First-principles data

Crystal; Symmetry; System; Theory; Remark; Specific surface energy [J m-2]
Ac2Cu2O5; C2/m; (110) facet, 7.8 Å slab; r2SCAN; -; 0.9
NbAu4; I4/m; (110) facet, 13.5 Å slab; MS-PBEl; doubtful: it includes the strain energy of another functional's geometry; 1.1